Calculated properties

a hydrogen-like model (on r2SCAN's band mass) predicts that the H_{i} defect in CuIn2PS2 (No. 119) (remark: a hydrogen-like estimate) has a donor ionization energy of 0.01 eV and a depth of the deepest CTL from the closest band edge of 0.01 eV.

r2SCAN meta-GGA gives the Ru2ZnSn(11-20) surface (No. 194) a ΔE_ads of undissociated H2O at the r²SCAN level of -0.49 eV.